Calculated properties

| Compound | Space group | Functional | Lattice parameter a [Å] | b-axis length [Å] | Lattice constant c [Å] | Crystallographic density D_x [g/cc] | Mean NN distance [Å] | Minimum atomic pair distance r_min [Å] |
|---|---|---|---|---|---|---|---|---|
| TiWO5 | #31 | PBEsol | 3.779 | 3.865 | 12.53 | 5.659 | 1.803 | 1.694 |